First-principles data

Ba2Cu2PaS5 (space group C2/m); HSE06; largest unsigned sphere-projected magnetic moment among protactinium sites: 0.90 μB
fingerite (Cu₁₁V₆O₂₆); HSE06; largest unsigned sphere-projected magnetic moment among copper sites: 0.76 μB; largest unsigned sphere-projected magnetic moment among oxygen sites: 0.16 μB